Simulation summary

r2SCAN+rVV10 gives MgHgSe₂ in C2/m a Hg quadrupolar coupling constant CQ (absolute value) of 568 MHz and a highest nuclear quadrupole resonance frequency of mercury of 285 MHz.
r2SCAN meta-GGA predicts that NiPd₆Cu₂ in Fmmm has a Cu quadrupolar coupling constant CQ (absolute value) of 4.39 MHz and a highest nuclear quadrupole resonance frequency of copper of 2.29 MHz.
r2SCAN meta-GGA gives PdAuGa4 in I41/amd an Au quadrupolar coupling constant CQ (absolute value) of 24.2 MHz and a highest nuclear quadrupole resonance frequency of gold of 12.1 MHz.
r2SCAN+U gives CuOsF₆ in P-31c an Os quadrupolar coupling constant CQ (absolute value) of 48.8 MHz and a highest nuclear quadrupole resonance frequency of osmium of 24.4 MHz.
r2SCAN meta-GGA predicts that VPd₄Au in Pmmm has an Au quadrupolar coupling constant CQ (absolute value) of 27.4 MHz and a highest nuclear quadrupole resonance frequency of gold of 14.6 MHz.
r2SCAN meta-GGA gives La₁₂Ir₆In in Im-3 an Ir quadrupolar coupling constant CQ (absolute value) of 564 MHz and a highest nuclear quadrupole resonance frequency of iridium of 285 MHz.
r2SCAN meta-GGA predicts that La₆PdAu₂ in P2₁/c has an Au quadrupolar coupling constant CQ (absolute value) of 267 MHz and a highest nuclear quadrupole resonance frequency of gold of 151 MHz.
r2SCAN meta-GGA predicts that Hf₂IrIn in P4/mmm has an Ir quadrupolar coupling constant CQ (absolute value) of 440 MHz and a highest nuclear quadrupole resonance frequency of iridium of 220 MHz.
r2SCAN meta-GGA gives Ca3Ir4Sn4 in I-43m an Ir quadrupolar coupling constant CQ (absolute value) of 142 MHz and a highest nuclear quadrupole resonance frequency of iridium of 71.2 MHz.
r2SCAN meta-GGA gives La₂PdAu in Amm2 an Au quadrupolar coupling constant CQ (absolute value) of 203 MHz and a highest nuclear quadrupole resonance frequency of gold of 102 MHz.
r2SCAN+rVV10 gives CsNdHgSe3 in Cmcm a Hg quadrupolar coupling constant CQ (absolute value) of 177 MHz and a highest nuclear quadrupole resonance frequency of mercury of 89.4 MHz.
r2SCAN meta-GGA predicts that BaIrO2 in Cmcm has an Ir quadrupolar coupling constant CQ (absolute value) of 206 MHz and a highest nuclear quadrupole resonance frequency of iridium of 111 MHz.
r2SCAN meta-GGA gives CsAu in Cmcm an Au quadrupolar coupling constant CQ (absolute value) of 249 MHz and a highest nuclear quadrupole resonance frequency of gold of 133 MHz.
r2SCAN+rVV10 predicts that Rb₂Au₂PaTe₄ in C2/m has an Au quadrupolar coupling constant CQ (absolute value) of 540 MHz and a highest nuclear quadrupole resonance frequency of gold of 274 MHz.
r2SCAN meta-GGA predicts that MgPd₁₄Au in Amm2 has an Au quadrupolar coupling constant CQ (absolute value) of 166 MHz and a highest nuclear quadrupole resonance frequency of gold of 83.6 MHz.
r2SCAN+rVV10 predicts that BaAu₂SnSb in I-4m2 has an Au quadrupolar coupling constant CQ (absolute value) of 169 MHz and a highest nuclear quadrupole resonance frequency of gold of 85.4 MHz.
r2SCAN meta-GGA predicts that HfTiAgAu in P4mm has an Au quadrupolar coupling constant CQ (absolute value) of 247 MHz and a highest nuclear quadrupole resonance frequency of gold of 123 MHz.
r2SCAN meta-GGA gives CaAuSb in P63mc an Au quadrupolar coupling constant CQ (absolute value) of 409 MHz and a highest nuclear quadrupole resonance frequency of gold of 204 MHz.
r2SCAN+rVV10 predicts that NaHgInCl₆ in P-31c has a Hg quadrupolar coupling constant CQ (absolute value) of 32.1 MHz and a highest nuclear quadrupole resonance frequency of mercury of 16.0 MHz.
r2SCAN meta-GGA gives TaIrCu in Imm2 an Ir quadrupolar coupling constant CQ (absolute value) of 254 MHz, a highest nuclear quadrupole resonance frequency of iridium of 136 MHz and a ηQ(Cu) of 0.07.
r2SCAN meta-GGA predicts that Hf₃MnIr₂ in Cmmm has an Ir quadrupolar coupling constant CQ (absolute value) of 175 MHz and a highest nuclear quadrupole resonance frequency of iridium of 87.7 MHz.
r2SCAN meta-GGA predicts that Sr₂Au₄Zn₂Ga in I4/mmm has an Au quadrupolar coupling constant CQ (absolute value) of 358 MHz and a highest nuclear quadrupole resonance frequency of gold of 179 MHz.
r2SCAN+rVV10 gives KAuPSe₂S in C2/m an Au quadrupolar coupling constant CQ (absolute value) of 629 MHz and a highest nuclear quadrupole resonance frequency of gold of 315 MHz.
r2SCAN meta-GGA predicts that La₂NiIr in P2₁/m has an Ir quadrupolar coupling constant CQ (absolute value) of 314 MHz and a highest nuclear quadrupole resonance frequency of iridium of 171 MHz.